r2SCAN+rVV10 predicts that TlAgPb2Cl6 [R3] has a ⟨V_Bader⟩(Tl) of 32.9 Å³, a ⟨V_Bader⟩(Ag) of 21.1 Å³, a ⟨V_Bader⟩(Pb) of 24.9 Å³ and a ⟨V_Bader⟩(Cl) of 32.1 Å³.
r²SCAN gives rhombohedral YCo3 [#166] a ⟨V_Bader⟩(Y) of 14.5 Å³ and a ⟨V_Bader⟩(Co) of 14.7 Å³.
r2SCAN+rVV10 predicts that orthorhombic Fr2LiTaS4 [#70] has a ⟨V_Bader⟩(Fr) of 44.1 Å³, a ⟨V_Bader⟩(Li) of 3.4 Å³, a ⟨V_Bader⟩(Ta) of 14.5 Å³ and a ⟨V_Bader⟩(S) of 37.9 Å³.
r²SCAN predicts that orthorhombic BaHf2F11 [#72] has a ⟨V_Bader⟩(Ba) of 24.4 Å³, a ⟨V_Bader⟩(Hf) of 9.7 Å³ and a ⟨V_Bader⟩(F) of 15.8 Å³.
r²SCAN predicts that RbV3O6(SeO3)2 [P63] has a ⟨V_Bader⟩(Rb) of 27.6 Å³, a ⟨V_Bader⟩(V) of 6.5 Å³, a ⟨V_Bader⟩(Se) of 15.7 Å³ and a ⟨V_Bader⟩(O) of 14.3 Å³.
r²SCAN gives orthorhombic NaAcTi2O6 [#44] a ⟨V_Bader⟩(Na) of 8.5 Å³, a ⟨V_Bader⟩(Ac) of 19.5 Å³, a ⟨V_Bader⟩(Ti) of 6.7 Å³ and a ⟨V_Bader⟩(O) of 13.0 Å³.
r²SCAN predicts that trigonal Sc2Ir3In [#164] has a ⟨V_Bader⟩(Sc) of 9.3 Å³, a ⟨V_Bader⟩(Ir) of 22.1 Å³ and a ⟨V_Bader⟩(In) of 14.3 Å³.
r²SCAN predicts that tetragonal U2Co2Al [#127] has a ⟨V_Bader⟩(U) of 20.2 Å³, a ⟨V_Bader⟩(Co) of 16.0 Å³ and a ⟨V_Bader⟩(Al) of 13.6 Å³.
r2SCAN+rVV10 predicts that monoclinic Zn2MnTe3 [#9] has a ⟨V_Bader⟩(Zn) of 16.9 Å³, a ⟨V_Bader⟩(Mn) of 17.1 Å³ and a ⟨V_Bader⟩(Te) of 41.1 Å³.
r²SCAN predicts that tetragonal YSc4In15 [#123] has a ⟨V_Bader⟩(Y) of 17.1 Å³, a ⟨V_Bader⟩(Sc) of 13.3 Å³ and a ⟨V_Bader⟩(In) of 26.0 Å³.
r2SCAN+rVV10 predicts that monoclinic Zn3PI3 [#6] has a ⟨V_Bader⟩(Zn) of 15.9 Å³, a ⟨V_Bader⟩(P) of 27.9 Å³ and a ⟨V_Bader⟩(I) of 43.0 Å³.
r²SCAN predicts that monoclinic La2SbO5F [#14] has a ⟨V_Bader⟩(La) of 17.5 Å³, a ⟨V_Bader⟩(Sb) of 9.0 Å³, a ⟨V_Bader⟩(O) of 13.1 Å³ and a ⟨V_Bader⟩(F) of 12.4 Å³.
r²SCAN predicts that orthorhombic SrMg2Zn3 [#63] has a ⟨V_Bader⟩(Sr) of 22.0 Å³, a ⟨V_Bader⟩(Mg) of 8.1 Å³ and a ⟨V_Bader⟩(Zn) of 32.2 Å³.
r²SCAN predicts that rhombohedral Pt3InB [#166] has a ⟨V_Bader⟩(Pt) of 19.2 Å³, a ⟨V_Bader⟩(In) of 16.4 Å³ and a ⟨V_Bader⟩(B) of 6.2 Å³.
r²SCAN predicts that Cs3KCd2Sn2 [Pm] has a ⟨V_Bader⟩(Cs) of 44.6 Å³, a ⟨V_Bader⟩(K) of 28.4 Å³, a ⟨V_Bader⟩(Cd) of 40.0 Å³ and a ⟨V_Bader⟩(Sn) of 57.6 Å³.
r²SCAN predicts that tetragonal VNi9Ge2 [#123] has a ⟨V_Bader⟩(V) of 9.0 Å³, a ⟨V_Bader⟩(Ni) of 10.9 Å³ and a ⟨V_Bader⟩(Ge) of 12.5 Å³.
r²SCAN gives hexagonal EuPdP [#194] a ⟨V_Bader⟩(Eu) of 18.8 Å³, a ⟨V_Bader⟩(Pd) of 21.0 Å³ and a ⟨V_Bader⟩(P) of 22.2 Å³.
r²SCAN predicts that Rh2ZnIn2 [Immm] has a ⟨V_Bader⟩(Rh) of 19.1 Å³, a ⟨V_Bader⟩(Zn) of 13.0 Å³ and a ⟨V_Bader⟩(In) of 17.5 Å³.
r²SCAN gives orthorhombic ordered CaGa0.5Al0.5 [#63] a ⟨V_Bader⟩(Ca) of 15.9 Å³, a ⟨V_Bader⟩(Ga) of 37.5 Å³ and a ⟨V_Bader⟩(Al) of 28.9 Å³.
r²SCAN predicts that tetragonal VPd12Al3 [#123] has a ⟨V_Bader⟩(V) of 9.9 Å³, a ⟨V_Bader⟩(Pd) of 16.7 Å³ and a ⟨V_Bader⟩(Al) of 7.4 Å³.
r2SCAN+U predicts that orthorhombic Tl2GaCrF6 [#59] has a ⟨V_Bader⟩(Tl) of 29.8 Å³, a ⟨V_Bader⟩(Ga) of 20.6 Å³, a ⟨V_Bader⟩(Cr) of 7.5 Å³ and a ⟨V_Bader⟩(F) of 14.0 Å³.
r2SCAN+U gives orthorhombic MnVO4 [#63] a ⟨V_Bader⟩(Mn) of 7.9 Å³, a ⟨V_Bader⟩(V) of 7.6 Å³ and a ⟨V_Bader⟩(O) of 14.1 Å³.
r²SCAN predicts that MgZr3NiIr2Al2 [Amm2] has a ⟨V_Bader⟩(Mg) of 5.9 Å³, a ⟨V_Bader⟩(Zr) of 14.3 Å³, a ⟨V_Bader⟩(Ni) of 27.1 Å³, a ⟨V_Bader⟩(Ir) of 29.9 Å³ and a ⟨V_Bader⟩(Al) of 9.8 Å³.
r²SCAN gives hexagonal ordered Cs0.5Li0.5NH2 [#180] a ⟨V_Bader⟩(Cs) of 35.8 Å³, a ⟨V_Bader⟩(Li) of 3.2 Å³, a ⟨V_Bader⟩(N) of 19.0 Å³ and a ⟨V_Bader⟩(H) of 4.7 Å³.
r²SCAN gives rhombohedral Ba2GaTaO6 [#166] a ⟨V_Bader⟩(Ba) of 21.9 Å³, a ⟨V_Bader⟩(Ga) of 7.2 Å³, a ⟨V_Bader⟩(Ta) of 8.8 Å³ and a ⟨V_Bader⟩(O) of 13.1 Å³.
r2SCAN+U gives orthorhombic BiMn2OsO8 [#65] a ⟨V_Bader⟩(Bi) of 13.9 Å³, a ⟨V_Bader⟩(Mn) of 8.2 Å³, a ⟨V_Bader⟩(Os) of 10.2 Å³ and a ⟨V_Bader⟩(O) of 12.1 Å³.
r2SCAN+rVV10 gives monoclinic C7H4N4O3Zn [#14] a ⟨V_Bader⟩(Zn) of 11.3 Å³, a ⟨V_Bader⟩(C) of 6.9 Å³, a ⟨V_Bader⟩(O) of 16.5 Å³, a ⟨V_Bader⟩(N) of 13.5 Å³ and a ⟨V_Bader⟩(H) of 5.6 Å³.
r²SCAN predicts that Sc2RuPt [Fm-3m] has a ⟨V_Bader⟩(Sc) of 9.8 Å³, a ⟨V_Bader⟩(Ru) of 22.1 Å³ and a ⟨V_Bader⟩(Pt) of 25.3 Å³.
r²SCAN predicts that Pd3BiSe [Imma] has a ⟨V_Bader⟩(Pd) of 18.1 Å³, a ⟨V_Bader⟩(Bi) of 24.1 Å³ and a ⟨V_Bader⟩(Se) of 19.7 Å³.
r²SCAN gives Pd2CuBi [P4/mmm] a ⟨V_Bader⟩(Pd) of 17.5 Å³, a ⟨V_Bader⟩(Cu) of 12.3 Å³ and a ⟨V_Bader⟩(Bi) of 20.8 Å³.
r²SCAN gives triclinic LiAl(PO4)(OH) [#2] a ⟨V_Bader⟩(Li) of 3.0 Å³, a ⟨V_Bader⟩(Al) of 3.2 Å³, a ⟨V_Bader⟩(H) of 1.7 Å³, a ⟨V_Bader⟩(P) of 2.7 Å³ and a ⟨V_Bader⟩(O) of 13.9 Å³.
r²SCAN predicts that hexagonal SrPd2Zn3 [#191] has a ⟨V_Bader⟩(Sr) of 18.8 Å³, a ⟨V_Bader⟩(Pd) of 20.7 Å³ and a ⟨V_Bader⟩(Zn) of 16.6 Å³.